Relaxed structures from a DFT study of interstitial H near the interface of pseudomorphic Al0.5Ga0.5N on GaN(0001)

They can include metastable forms and reference structures, such as a clean host or a free molecule. Learned potentials proposed many of the starting structures, and made any amorphous part.

A periodic cell (Al40Ga120HN160, charge +1), relaxed in r2SCAN:
321
Lattice="12.7344 0 0 0 11.0283 0 0 0 25.6158" pbc="T T T"
N 0.002 1.839 0.731
N 3.182 1.837 0.686
N 6.369 1.838 0.731
N 9.549 1.836 0.685
N 1.59 4.594 0.686
N 4.777 4.596 0.732
N 7.957 4.594 0.686
N 11.144 4.596 0.731
N 3.185 7.353 0.732
N 6.365 7.351 0.685
N 9.553 7.353 0.73
N 12.733 7.351 0.686
N 1.593 10.109 0.731
N 4.773 10.107 0.685
N 7.961 10.11 0.73
N 11.141 10.107 0.684
Ga 4.77 0.915 1.343
Ga 11.137 0.915 1.343
Ga 3.178 3.672 1.344
Ga 9.545 3.672 1.343
Ga 1.586 6.43 1.344
Ga 7.954 6.43 1.343
Ga 6.362 9.187 1.342
Ga 12.729 9.187 1.343
Ga 1.597 0.922 1.355
Ga 7.964 0.921 1.355
Ga 0.005 3.679 1.356
Ga 6.373 3.679 1.355
Ga 4.781 6.436 1.355
Ga 11.148 6.436 1.355
Ga 3.189 9.193 1.355
Ga 9.556 9.193 1.354
N 1.593 0.921 3.308
N 4.773 0.918 3.3
N 7.96 0.92 3.307
N 11.14 0.918 3.3
N 0.002 3.678 3.308
N 3.181 3.676 3.301
N 6.369 3.678 3.307
N 9.549 3.676 3.3
N 1.59 6.433 3.301
N 4.777 6.435 3.308
N 7.957 6.433 3.3
N 11.144 6.435 3.308
N 3.185 9.192 3.308
N 6.365 9.19 3.299
N 9.552 9.192 3.307
N 12.732 9.19 3.3
Ga 3.184 1.839 3.938
Ga 6.366 1.838 3.934
Ga 9.551 1.839 3.937
Ga 12.733 1.838 3.934
Ga 1.592 4.596 3.938
Ga 4.774 4.595 3.934
Ga 7.96 4.596 3.937
Ga 11.141 4.595 3.934
Ga 0.001 7.353 3.938
Ga 3.183 7.352 3.935
Ga 6.368 7.354 3.937
Ga 9.55 7.353 3.933
Ga 1.591 10.109 3.934
Ga 4.776 10.11 3.937
Ga 7.958 10.109 3.934
Ga 11.143 10.11 3.937
N -0.001 1.839 5.893
N 3.184 1.84 5.895
N 6.367 1.839 5.892
N 9.55 1.839 5.894
N 1.591 4.597 5.896
N 4.774 4.596 5.893
N 7.959 4.597 5.894
N 11.142 4.596 5.893
N 0 7.354 5.895
N 3.183 7.354 5.894
N 6.367 7.354 5.894
N 9.55 7.354 5.892
N 1.591 10.111 5.892
N 4.775 10.111 5.894
N 7.958 10.11 5.892
N 11.142 10.111 5.894
Ga 1.591 0.92 6.522
Ga 4.776 0.921 6.523
Ga 7.958 0.92 6.523
Ga 11.142 0.92 6.523
Ga 3.183 3.678 6.524
Ga 6.367 3.677 6.522
Ga 9.55 3.677 6.522
Ga 12.733 3.677 6.523
Ga 1.591 6.435 6.524
Ga 4.775 6.435 6.522
Ga 7.959 6.435 6.523
Ga 11.141 6.435 6.521
Ga -0.001 9.193 6.523
Ga 3.183 9.193 6.523
Ga 6.367 9.192 6.523
Ga 9.549 9.191 6.523
N 1.591 0.921 8.484
N 4.775 0.921 8.482
N 7.957 0.921 8.483
N 11.141 0.921 8.481
N 3.183 3.678 8.485
N 6.367 3.678 8.483
N 9.549 3.678 8.48
N 12.733 3.678 8.486
N 1.591 6.436 8.485
N 4.775 6.436 8.483
N 7.958 6.435 8.481
N 11.14 6.436 8.482
N -0.001 9.194 8.482
N 3.182 9.194 8.484
N 6.367 9.193 8.482
N 9.549 9.192 8.484
Ga 3.184 1.839 9.107
Ga 6.366 1.84 9.111
Ga 9.55 1.841 9.108
Ga 12.731 1.837 9.109
Ga 1.591 4.598 9.107
Ga 4.776 4.598 9.108
Ga 7.959 4.598 9.108
Ga 11.137 4.598 9.107
Ga 3.184 7.356 9.107
Ga 6.369 7.356 9.108
Ga 9.547 7.354 9.111
Ga 12.731 7.357 9.105
Ga 1.589 10.111 9.112
Ga 4.777 10.112 9.109
Ga 7.957 10.111 9.112
Ga 11.141 10.112 9.109
N 3.185 1.839 11.069
N 6.364 1.839 11.075
N 9.551 1.842 11.069
N 12.73 1.836 11.074
N 1.592 4.601 11.076
N 4.776 4.598 11.072
N 7.96 4.599 11.069
N 11.134 4.598 11.071
N 3.185 7.358 11.072
N 6.37 7.357 11.069
N 9.546 7.354 11.074
N 12.731 7.36 11.067
N 1.588 10.112 11.077
N 4.778 10.114 11.07
N 7.956 10.111 11.075
N 11.142 10.113 11.07
Ga 1.592 0.923 11.696
Ga 4.776 0.92 11.704
Ga 7.959 0.922 11.696
Ga 11.136 0.919 11.704
Ga 3.189 3.675 11.689
Ga 6.37 3.678 11.694
Ga 9.544 3.676 11.704
Ga 12.723 3.676 11.678
Ga 1.589 6.448 11.68
Ga 4.78 6.438 11.691
Ga 7.956 6.435 11.706
Ga 11.139 6.437 11.693
Ga 3.186 9.198 11.693
Ga 6.366 9.192 11.706
Ga 9.549 9.193 11.696
Ga 12.729 9.196 11.705
N 0.023 3.699 13.64
N 1.623 0.946 13.661
N 4.745 0.905 13.679
N 7.989 0.94 13.654
N 11.108 0.903 13.678
N 3.152 3.667 13.669
N 6.398 3.697 13.653
N 9.517 3.659 13.677
N 1.561 6.44 13.665
N 7.928 6.418 13.678
N 4.808 6.455 13.653
N 11.173 6.454 13.654
N 3.215 9.215 13.655
N 6.336 9.175 13.678
N 9.581 9.211 13.654
N 12.702 9.177 13.68
Al 1.586 4.629 14.132
Al 3.192 1.841 14.245
Ga 3.193 7.363 14.249
Al 12.728 7.36 14.242
Ga 6.371 1.841 14.267
Al 9.547 1.84 14.256
Ga 12.724 1.839 14.256
Ga 4.782 4.601 14.255
Al 7.959 4.599 14.253
Ga 11.134 4.599 14.259
Al 6.371 7.357 14.254
Ga 9.548 7.357 14.266
Ga 1.592 10.115 14.265
Al 4.779 10.113 14.253
Ga 7.96 10.113 14.267
Al 11.139 10.111 14.253
H 1.615 3.437 15.829
N 1.542 4.437 16.091
N 12.708 7.309 16.148
N 3.149 1.839 16.158
N 9.517 1.818 16.155
N 0.025 1.864 16.232
N 6.396 1.857 16.231
N 4.834 4.624 16.225
N 7.927 4.582 16.151
N 11.144 4.619 16.228
N 6.337 7.338 16.153
N 3.213 7.355 16.221
N 9.581 7.373 16.228
N 1.622 10.126 16.23
N 4.742 10.088 16.152
N 7.989 10.127 16.229
N 11.111 10.083 16.152
Al 1.593 0.917 16.807
Ga 4.777 0.903 16.802
Al 7.963 0.918 16.798
Ga 11.124 0.904 16.803
Al 6.396 3.677 16.799
Ga 9.521 3.667 16.805
Al 4.798 6.443 16.802
Ga 7.953 6.432 16.803
Al 11.131 6.435 16.801
Ga 1.59 6.531 16.832
Al 3.193 9.201 16.796
Ga 6.365 9.188 16.803
Al 9.551 9.192 16.797
Ga 12.722 9.194 16.802
Ga 3.328 3.647 16.881
Al 12.62 3.658 16.851
N 1.626 0.937 18.695
N 7.993 0.938 18.69
N 0.024 3.695 18.707
N 6.402 3.695 18.691
N 1.56 6.395 18.744
N 4.813 6.451 18.691
N 11.175 6.45 18.691
N 3.217 9.202 18.687
N 9.585 9.209 18.689
N 4.741 0.898 18.758
N 11.111 0.896 18.759
N 3.162 3.657 18.785
N 9.516 3.655 18.762
N 7.927 6.413 18.76
N 6.335 9.171 18.759
N 12.704 9.162 18.756
Ga 0.003 1.829 19.35
Ga 6.377 1.839 19.34
Al 9.544 1.832 19.338
Al 1.583 4.58 19.345
Al 7.955 4.592 19.34
Al 12.718 7.345 19.34
Ga 3.204 7.355 19.346
Al 6.368 7.352 19.338
Ga 9.554 7.359 19.339
Ga 1.599 10.107 19.34
Al 4.773 10.102 19.336
Ga 7.967 10.114 19.338
Al 11.136 10.101 19.336
Al 3.18 1.82 19.351
Ga 4.804 4.608 19.364
Ga 11.133 4.604 19.356
N 3.148 1.814 21.231
N 9.516 1.815 21.225
N 1.556 4.571 21.225
N 7.923 4.573 21.227
N 6.331 7.33 21.225
N 12.702 7.326 21.222
N 4.738 10.086 21.223
N 11.108 10.085 21.223
N 0.031 1.853 21.299
N 6.398 1.854 21.295
N 4.809 4.613 21.307
N 11.172 4.612 21.303
N 3.213 7.366 21.294
N 9.583 7.368 21.295
N 1.623 10.124 21.294
N 7.99 10.126 21.294
Al 1.596 0.918 21.877
Ga 4.768 0.91 21.875
Al 7.964 0.919 21.872
Ga 11.131 0.909 21.874
Al 0.003 3.676 21.876
Ga 3.175 3.667 21.878
Al 6.375 3.675 21.878
Ga 9.539 3.667 21.876
Ga 1.582 6.424 21.878
Al 4.783 6.437 21.878
Ga 7.95 6.426 21.873
Al 11.146 6.435 21.876
Al 3.188 9.192 21.873
Ga 6.359 9.184 21.871
Al 9.555 9.191 21.871
Ga 12.725 9.182 21.872
N 1.628 0.938 23.765
N 4.741 0.897 23.826
N 7.995 0.939 23.762
N 11.108 0.897 23.826
N 0.036 3.696 23.764
N 3.149 3.655 23.828
N 6.404 3.695 23.766
N 9.516 3.655 23.828
N 1.558 6.411 23.827
N 7.925 6.412 23.826
N 4.811 6.454 23.766
N 11.179 6.454 23.764
N 3.219 9.209 23.762
N 6.333 9.169 23.825
N 9.587 9.21 23.762
N 12.7 9.168 23.824
Ga 0.005 1.839 24.4
Al 3.181 1.834 24.407
Ga 6.373 1.839 24.4
Al 9.547 1.834 24.406
Al 1.589 4.591 24.409
Ga 4.781 4.597 24.401
Al 7.956 4.593 24.408
Ga 11.148 4.597 24.399
Al 12.731 7.349 24.407
Ga 3.189 7.354 24.401
Al 6.365 7.35 24.407
Ga 9.556 7.355 24.399
Ga 1.597 10.11 24.399
Al 4.773 10.106 24.406
Ga 7.964 10.111 24.397
Al 11.139 10.106 24.405

A periodic cell (Al40Ga120HN160, net moment 1 μB), relaxed in r2SCAN:
321
Lattice="12.7344 0 0 0 11.0283 0 0 0 25.6158" pbc="T T T"
N 0.001 1.837 0.728
N 3.182 1.835 0.683
N 6.369 1.837 0.727
N 9.549 1.835 0.682
N 1.59 4.592 0.683
N 4.777 4.594 0.729
N 7.957 4.592 0.681
N 11.144 4.594 0.728
N 6.365 7.349 0.682
N 12.733 7.349 0.683
N 3.185 7.351 0.729
N 9.552 7.351 0.728
N 1.593 10.108 0.729
N 4.774 10.107 0.682
N 7.96 10.108 0.727
N 11.14 10.106 0.682
Ga 4.77 0.914 1.342
Ga 11.136 0.913 1.342
Ga 3.178 3.671 1.343
Ga 9.545 3.67 1.342
Ga 1.586 6.428 1.343
Ga 7.953 6.428 1.342
Ga 6.362 9.185 1.342
Ga 12.728 9.185 1.343
Ga 1.597 0.92 1.355
Ga 7.964 0.92 1.354
Ga 0.005 3.677 1.355
Ga 6.373 3.677 1.355
Ga 4.781 6.434 1.355
Ga 11.148 6.434 1.355
Ga 3.189 9.191 1.355
Ga 9.556 9.191 1.354
N 1.594 0.917 3.305
N 4.774 0.915 3.297
N 7.961 0.917 3.304
N 11.141 0.915 3.297
N 0.002 3.674 3.305
N 3.182 3.672 3.298
N 6.37 3.674 3.304
N 9.549 3.672 3.296
N 1.591 6.429 3.298
N 4.778 6.431 3.305
N 7.958 6.429 3.296
N 11.145 6.431 3.304
N 3.186 9.188 3.304
N 6.366 9.186 3.296
N 9.553 9.188 3.304
N 12.733 9.186 3.297
Ga -0.001 1.835 3.935
Ga 3.185 1.836 3.938
Ga 6.367 1.834 3.934
Ga 9.552 1.836 3.938
Ga 1.593 4.593 3.939
Ga 4.775 4.592 3.935
Ga 7.961 4.593 3.938
Ga 11.142 4.591 3.935
Ga 0.001 7.35 3.938
Ga 3.183 7.349 3.935
Ga 6.369 7.35 3.938
Ga 9.55 7.349 3.934
Ga 1.591 10.105 3.934
Ga 4.777 10.107 3.938
Ga 7.959 10.106 3.935
Ga 11.144 10.107 3.938
N 0 1.834 5.891
N 3.185 1.835 5.893
N 6.368 1.834 5.89
N 9.552 1.835 5.892
N 1.593 4.592 5.894
N 4.776 4.591 5.891
N 7.96 4.592 5.892
N 11.143 4.591 5.891
N 0.001 7.349 5.893
N 3.184 7.348 5.891
N 6.369 7.349 5.892
N 9.551 7.349 5.89
N 1.592 10.105 5.89
N 4.777 10.106 5.892
N 7.96 10.105 5.89
N 11.143 10.105 5.892
Ga 1.592 0.914 6.523
Ga 4.778 0.915 6.524
Ga 7.96 0.915 6.525
Ga 11.143 0.915 6.524
Ga 0 3.672 6.525
Ga 3.185 3.672 6.525
Ga 6.369 3.672 6.524
Ga 9.552 3.672 6.524
Ga 1.593 6.43 6.525
Ga 4.777 6.43 6.523
Ga 7.961 6.43 6.525
Ga 11.143 6.429 6.524
Ga 0.001 9.187 6.524
Ga 3.184 9.187 6.524
Ga 6.369 9.187 6.525
Ga 9.551 9.186 6.525
N 1.593 0.913 8.483
N 4.779 0.914 8.481
N 7.96 0.914 8.484
N 11.143 0.914 8.481
N 0.001 3.671 8.486
N 3.186 3.672 8.484
N 6.37 3.671 8.483
N 9.552 3.671 8.482
N 1.594 6.429 8.484
N 4.779 6.43 8.483
N 7.962 6.429 8.482
N 11.143 6.429 8.484
N 0.001 9.187 8.482
N 3.186 9.187 8.483
N 6.37 9.186 8.482
N 9.552 9.185 8.485
Ga -0.001 1.83 9.11
Ga 3.187 1.831 9.107
Ga 6.369 1.833 9.114
Ga 9.553 1.834 9.112
Ga 1.595 4.591 9.11
Ga 4.779 4.591 9.11
Ga 7.962 4.592 9.111
Ga 11.141 4.591 9.112
Ga 0.001 7.35 9.11
Ga 3.187 7.349 9.11
Ga 6.372 7.349 9.111
Ga 9.551 7.347 9.115
Ga 1.592 10.103 9.113
Ga 4.779 10.105 9.111
Ga 7.96 10.104 9.115
Ga 11.144 10.105 9.112
N 3.188 1.829 11.069
N 6.367 1.832 11.078
N 9.553 1.834 11.073
N 12.731 1.826 11.074
N 1.596 4.59 11.078
N 4.78 4.591 11.075
N 7.964 4.593 11.072
N 11.138 4.59 11.076
N 3.187 7.349 11.075
N 6.373 7.35 11.072
N 9.551 7.345 11.079
N 0.001 7.351 11.072
N 1.591 10.102 11.078
N 4.781 10.106 11.072
N 7.958 10.103 11.078
N 11.145 10.105 11.073
Ga 1.593 0.913 11.695
Ga 4.778 0.911 11.707
Ga 7.962 0.914 11.699
Ga 11.139 0.911 11.708
Ga 3.195 3.664 11.684
Ga 6.374 3.671 11.695
Ga 9.548 3.669 11.707
Ga 12.728 3.665 11.68
Ga 1.593 6.437 11.691
Ga 4.782 6.432 11.694
Ga 7.96 6.428 11.71
Ga 11.145 6.429 11.699
Ga 3.188 9.189 11.696
Ga 6.368 9.185 11.71
Ga 9.553 9.185 11.7
Ga 12.733 9.187 11.707
N 0.033 3.681 13.644
N 1.625 0.932 13.659
N 4.746 0.897 13.684
N 7.992 0.932 13.66
N 11.111 0.894 13.684
N 3.174 3.645 13.672
N 6.405 3.69 13.658
N 9.521 3.651 13.684
N 1.569 6.409 13.673
N 4.813 6.449 13.658
N 7.932 6.411 13.684
N 11.182 6.444 13.665
N 3.219 9.206 13.659
N 6.339 9.168 13.684
N 9.584 9.202 13.66
N 12.707 9.168 13.685
Al 1.618 4.572 14.134
Al 3.187 1.827 14.245
Al 0.006 7.354 14.25
Ga -0.001 1.826 14.262
Ga 6.372 1.834 14.267
Al 9.55 1.831 14.259
Ga 4.791 4.597 14.252
Al 7.963 4.593 14.256
Ga 11.139 4.585 14.26
Ga 9.556 7.348 14.271
Ga 3.193 7.353 14.257
Al 6.375 7.351 14.258
Ga 1.597 10.105 14.268
Al 4.781 10.106 14.255
Ga 7.963 10.105 14.27
Al 11.142 10.102 14.257
H 0.58 5.187 15.811
N 1.416 4.639 16.093
N 0.018 1.823 16.235
N 3.133 1.831 16.153
N 9.513 1.814 16.159
N 6.393 1.859 16.234
N 4.794 4.62 16.227
N 7.923 4.577 16.157
N 11.175 4.599 16.239
N 6.34 7.333 16.158
N 12.718 7.32 16.163
N 3.239 7.388 16.231
N 9.586 7.362 16.237
N 1.624 10.122 16.236
N 4.747 10.098 16.156
N 7.99 10.124 16.235
N 11.105 10.077 16.157
Al 1.587 0.908 16.803
Ga 4.777 0.91 16.803
Al 7.96 0.917 16.798
Ga 11.114 0.89 16.806
Ga 3.267 3.622 16.832
Al 6.381 3.677 16.797
Ga 9.528 3.664 16.804
Al 4.795 6.447 16.803
Ga 7.955 6.428 16.804
Al 11.142 6.432 16.809
Al 3.201 9.214 16.8
Ga 6.364 9.186 16.803
Al 9.551 9.185 16.8
Ga 12.72 9.193 16.804
Al 12.661 3.585 16.854
Ga 1.637 6.562 16.878
N 1.622 0.935 18.694
N 7.989 0.939 18.692
N 0.029 3.683 18.711
N 3.135 3.664 18.749
N 6.394 3.698 18.689
N 11.18 6.449 18.699
N 4.811 6.455 18.694
N 3.22 9.211 18.694
N 9.584 9.207 18.694
N 4.736 0.905 18.76
N 11.105 0.894 18.766
N 9.514 3.655 18.764
N 1.566 6.421 18.788
N 7.926 6.413 18.764
N 6.333 9.172 18.764
N 12.7 9.168 18.764
Al 3.17 1.825 19.341
Ga 6.373 1.843 19.337
Al 9.54 1.831 19.337
Al 1.575 4.592 19.346
Ga 4.788 4.609 19.345
Al 7.951 4.592 19.337
Ga 11.136 4.599 19.349
Al 6.367 7.352 19.338
Ga 9.555 7.356 19.34
Ga 1.598 10.108 19.341
Al 4.772 10.109 19.338
Ga 7.966 10.113 19.337
Al 11.133 10.101 19.339
Ga 0.001 1.822 19.355
Ga 3.209 7.367 19.362
Al 12.719 7.354 19.351
N 3.144 1.82 21.224
N 9.513 1.815 21.226
N 1.553 4.573 21.226
N 7.92 4.572 21.224
N 6.33 7.33 21.225
N 12.697 7.33 21.233
N 4.738 10.09 21.225
N 11.105 10.085 21.227
N 0.029 1.851 21.304
N 6.396 1.856 21.294
N 4.802 4.612 21.295
N 11.171 4.611 21.3
N 3.216 7.371 21.307
N 9.581 7.368 21.297
N 1.622 10.126 21.297
N 7.989 10.126 21.295
Al 1.595 0.919 21.876
Ga 4.765 0.914 21.871
Al 7.961 0.919 21.87
Ga 11.127 0.909 21.875
Al 0.001 3.676 21.875
Ga 3.171 3.67 21.876
Al 6.37 3.676 21.871
Ga 9.537 3.667 21.872
Ga 1.581 6.428 21.877
Al 4.782 6.436 21.877
Ga 7.948 6.426 21.871
Al 11.144 6.434 21.876
Al 3.188 9.196 21.877
Ga 6.357 9.184 21.87
Al 9.553 9.191 21.871
Ga 12.723 9.185 21.875
N 1.628 0.938 23.763
N 4.739 0.898 23.823
N 7.993 0.938 23.76
N 11.106 0.897 23.826
N 0.035 3.695 23.762
N 3.148 3.655 23.825
N 6.401 3.696 23.76
N 9.514 3.654 23.825
N 1.557 6.411 23.826
N 7.924 6.411 23.824
N 4.811 6.452 23.764
N 11.178 6.452 23.764
N 3.219 9.21 23.764
N 6.332 9.169 23.823
N 9.586 9.209 23.761
N 12.699 9.169 23.826
Ga 0.004 1.839 24.399
Al 3.18 1.834 24.406
Ga 6.372 1.839 24.397
Al 9.546 1.834 24.405
Al 1.587 4.591 24.407
Ga 4.78 4.596 24.4
Al 7.954 4.592 24.404
Ga 11.146 4.596 24.399
Al 6.364 7.349 24.405
Al 12.73 7.349 24.406
Ga 3.189 7.354 24.399
Ga 9.555 7.354 24.398
Ga 1.596 10.111 24.4
Al 4.772 10.106 24.405
Ga 7.963 10.111 24.396
Al 11.138 10.105 24.406

A periodic cell (Al40Ga120HN160, net moment 1 μB), relaxed in r2SCAN:
321
Lattice="12.7344 0 0 0 11.0283 0 0 0 25.6158" pbc="T T T"
N 0.002 1.839 0.73
N 3.182 1.837 0.685
N 6.369 1.839 0.731
N 9.549 1.837 0.685
N 1.59 4.594 0.685
N 4.777 4.596 0.73
N 7.957 4.594 0.685
N 11.144 4.596 0.73
N 3.185 7.353 0.731
N 6.365 7.352 0.685
N 9.552 7.353 0.731
N 12.733 7.351 0.686
N 1.594 10.111 0.73
N 4.774 10.108 0.686
N 7.96 10.111 0.732
N 11.141 10.109 0.685
Ga 4.77 0.917 1.341
Ga 11.137 0.917 1.34
Ga 3.178 3.673 1.34
Ga 9.545 3.673 1.34
Ga 1.587 6.43 1.34
Ga 7.953 6.431 1.34
Ga 6.362 9.188 1.341
Ga 12.729 9.188 1.339
Ga 1.597 0.923 1.352
Ga 7.964 0.923 1.353
Ga 0.005 3.679 1.353
Ga 6.372 3.68 1.352
Ga 4.781 6.437 1.352
Ga 11.148 6.437 1.352
Ga 3.189 9.194 1.353
Ga 9.556 9.194 1.353
N 1.593 0.925 3.306
N 4.773 0.923 3.299
N 7.96 0.925 3.306
N 11.141 0.923 3.298
N 0.001 3.682 3.306
N 3.182 3.679 3.299
N 6.369 3.681 3.305
N 9.548 3.679 3.299
N 1.59 6.437 3.298
N 4.777 6.439 3.304
N 7.956 6.437 3.297
N 11.143 6.439 3.305
N 3.185 9.198 3.306
N 6.365 9.194 3.299
N 9.552 9.197 3.306
N 12.732 9.196 3.297
Ga -0.001 1.843 3.935
Ga 3.184 1.842 3.937
Ga 6.366 1.843 3.935
Ga 9.551 1.842 3.937
Ga 1.593 4.601 3.936
Ga 4.775 4.6 3.932
Ga 7.959 4.601 3.935
Ga 11.141 4.6 3.933
Ga 0.001 7.36 3.932
Ga 3.184 7.358 3.931
Ga 6.368 7.358 3.937
Ga 9.548 7.358 3.931
Ga 1.591 10.115 3.934
Ga 4.776 10.115 3.938
Ga 7.957 10.114 3.935
Ga 11.143 10.116 3.938
N -0.001 1.847 5.892
N 3.183 1.844 5.892
N 6.366 1.847 5.892
N 9.551 1.844 5.892
N 1.593 4.605 5.892
N 4.776 4.604 5.888
N 7.957 4.605 5.889
N 11.141 4.605 5.89
N 0 7.365 5.885
N 3.186 7.364 5.887
N 6.367 7.362 5.892
N 9.547 7.364 5.887
N 1.591 10.12 5.892
N 4.776 10.12 5.894
N 7.957 10.119 5.891
N 11.142 10.12 5.894
Ga 1.589 0.929 6.53
Ga 4.775 0.929 6.528
Ga 7.957 0.928 6.527
Ga 11.143 0.929 6.53
Ga -0.001 3.686 6.524
Ga 3.187 3.683 6.518
Ga 6.366 3.685 6.525
Ga 9.546 3.683 6.519
Ga 1.592 6.449 6.515
Ga 4.775 6.442 6.524
Ga 7.958 6.442 6.524
Ga 11.141 6.448 6.515
Ga 0 9.201 6.525
Ga 3.183 9.202 6.525
Ga 6.367 9.2 6.527
Ga 9.549 9.201 6.525
N 1.587 0.934 8.49
N 4.773 0.933 8.484
N 7.957 0.932 8.486
N 11.144 0.934 8.488
N 3.191 3.683 8.47
N 6.366 3.687 8.483
N 9.541 3.683 8.47
N 12.733 3.695 8.484
N 4.775 6.444 8.481
N 7.957 6.444 8.479
N 1.593 6.459 8.466
N 11.139 6.458 8.468
N -0.001 9.205 8.48
N 3.183 9.208 8.483
N 6.366 9.203 8.482
N 9.548 9.207 8.482
Ga 6.364 1.849 9.12
Ga 3.182 1.851 9.12
Ga 9.551 1.85 9.118
Ga 12.731 1.856 9.127
Ga 1.609 4.622 9.081
Ga 4.775 4.606 9.116
Ga 7.957 4.607 9.113
Ga 11.124 4.62 9.084
Ga 0 7.367 9.111
Ga 3.185 7.369 9.112
Ga 6.367 7.365 9.115
Ga 9.545 7.368 9.112
Ga 1.588 10.121 9.12
Ga 4.777 10.124 9.117
Ga 7.955 10.122 9.12
Ga 11.143 10.121 9.117
N 1.628 4.64 11.02
N 11.105 4.636 11.028
N 6.362 1.848 11.079
N 9.555 1.85 11.077
N 3.177 1.851 11.08
N 12.728 1.882 11.105
N 4.774 4.605 11.075
N 7.957 4.607 11.07
N 0.002 7.367 11.069
N 3.191 7.374 11.067
N 6.369 7.367 11.071
N 9.537 7.372 11.067
N 1.585 10.123 11.079
N 4.78 10.129 11.072
N 7.952 10.125 11.078
N 11.145 10.122 11.071
Ga 0 3.773 11.592
Ga 1.584 0.933 11.722
Ga 4.77 0.933 11.722
Ga 7.958 0.934 11.71
Ga 11.141 0.927 11.728
Ga 3.178 3.691 11.706
Ga 6.367 3.687 11.703
Ga 9.55 3.688 11.705
Ga 4.778 6.446 11.701
Ga 7.954 6.442 11.712
Ga 1.602 6.463 11.709
Ga 11.132 6.463 11.698
Ga 3.19 9.209 11.702
Ga 6.364 9.202 11.718
Ga 9.544 9.206 11.703
Ga 12.731 9.201 11.718
N 0.039 4.197 13.474
N 11.046 0.798 13.687
N 1.66 0.855 13.672
N 4.742 0.916 13.69
N 7.984 0.951 13.665
N 3.139 3.668 13.679
N 6.398 3.695 13.658
N 9.53 3.661 13.679
N 4.819 6.448 13.657
N 7.918 6.408 13.681
N 1.612 6.512 13.679
N 11.134 6.534 13.652
N 3.252 9.212 13.654
N 6.336 9.178 13.687
N 9.542 9.198 13.656
N 12.701 9.174 13.688
H 0.036 3.188 13.818
Al 3.169 1.837 14.276
Ga 6.365 1.845 14.28
Al 9.557 1.831 14.274
Ga 4.782 4.595 14.275
Al 7.955 4.591 14.262
Al 1.655 4.718 14.256
Ga 11.089 4.698 14.269
Al 0.001 7.364 14.26
Ga 3.228 7.382 14.284
Al 6.369 7.353 14.265
Ga 9.514 7.369 14.283
Ga 1.624 10.049 14.289
Al 11.104 10.043 14.275
Al 4.785 10.124 14.27
Ga 7.951 10.123 14.281
Ga 12.713 1.527 14.399
N 1.556 4.565 16.142
N 3.144 1.806 16.173
N 6.396 1.849 16.241
N 9.519 1.805 16.171
N 4.804 4.602 16.236
N 7.927 4.564 16.16
N 11.176 4.599 16.221
N 6.335 7.325 16.163
N 12.701 7.319 16.16
N 3.222 7.359 16.246
N 9.573 7.355 16.245
N 4.744 10.085 16.168
N 7.987 10.12 16.243
N 11.1 10.057 16.174
N 0.027 1.767 16.334
N 1.629 10.095 16.251
Al 1.618 0.88 16.847
Ga 4.769 0.909 16.813
Al 7.959 0.914 16.808
Al 0.004 3.642 16.781
Ga 3.172 3.661 16.806
Al 6.371 3.67 16.805
Ga 9.545 3.659 16.806
Ga 1.583 6.421 16.809
Al 4.784 6.424 16.807
Ga 7.947 6.415 16.811
Al 11.147 6.425 16.804
Al 3.198 9.176 16.817
Ga 6.359 9.178 16.811
Al 9.544 9.173 16.816
Ga 12.725 9.168 16.818
Ga 11.105 0.871 16.852
N 1.641 0.916 18.73
N 7.992 0.93 18.702
N 0.036 3.68 18.683
N 6.403 3.687 18.699
N 4.813 6.441 18.7
N 11.178 6.44 18.697
N 3.223 9.197 18.708
N 9.582 9.196 18.708
N 4.746 0.891 18.773
N 11.098 0.879 18.799
N 3.151 3.646 18.766
N 9.52 3.646 18.767
N 1.56 6.402 18.767
N 7.925 6.402 18.77
N 6.335 9.161 18.771
N 12.702 9.158 18.777
Ga 0.009 1.826 19.335
Al 3.186 1.826 19.349
Ga 6.375 1.834 19.342
Al 9.54 1.826 19.349
Al 1.585 4.579 19.334
Ga 4.783 4.589 19.34
Al 7.955 4.582 19.339
Ga 11.154 4.585 19.335
Ga 3.194 7.342 19.342
Al 6.363 7.34 19.341
Ga 9.557 7.342 19.342
Al 12.73 7.335 19.341
Al 4.773 10.097 19.344
Ga 7.965 10.104 19.344
Ga 1.603 10.092 19.355
Al 11.135 10.087 19.354
N 3.152 1.812 21.238
N 9.513 1.811 21.238
N 1.555 4.565 21.226
N 7.924 4.566 21.23
N 6.332 7.324 21.232
N 12.699 7.321 21.231
N 4.74 10.081 21.234
N 11.107 10.076 21.241
N 0.031 1.848 21.299
N 6.399 1.849 21.303
N 4.807 4.606 21.3
N 11.175 4.604 21.297
N 3.215 7.361 21.302
N 9.582 7.36 21.302
N 1.623 10.115 21.311
N 7.99 10.12 21.304
Al 1.597 0.914 21.871
Ga 4.768 0.907 21.874
Al 7.962 0.915 21.875
Ga 11.134 0.906 21.87
Al 0.005 3.669 21.87
Ga 3.175 3.665 21.871
Al 6.372 3.672 21.872
Ga 9.542 3.665 21.871
Ga 1.583 6.418 21.87
Al 4.781 6.428 21.872
Ga 7.95 6.42 21.871
Al 11.147 6.426 21.871
Al 3.19 9.183 21.875
Ga 6.359 9.178 21.872
Al 9.554 9.183 21.875
Ga 12.726 9.173 21.876
N 1.628 0.936 23.765
N 4.742 0.895 23.831
N 7.995 0.936 23.768
N 11.108 0.895 23.828
N 0.036 3.693 23.764
N 3.149 3.653 23.829
N 6.403 3.693 23.765
N 9.517 3.653 23.829
N 1.558 6.408 23.828
N 4.812 6.45 23.765
N 7.924 6.409 23.828
N 11.179 6.449 23.765
N 3.221 9.206 23.768
N 6.333 9.166 23.829
N 9.586 9.206 23.768
N 12.7 9.165 23.832
Ga 0.005 1.837 24.395
Al 3.181 1.833 24.403
Ga 6.372 1.838 24.397
Al 9.548 1.833 24.403
Al 1.589 4.59 24.404
Ga 4.781 4.594 24.396
Al 7.956 4.59 24.404
Ga 11.148 4.594 24.396
Al 6.364 7.347 24.404
Al 12.732 7.346 24.404
Ga 3.189 7.351 24.396
Ga 9.556 7.35 24.396
Ga 1.597 10.108 24.395
Al 4.773 10.104 24.405
Ga 7.964 10.108 24.397
Al 11.139 10.104 24.404
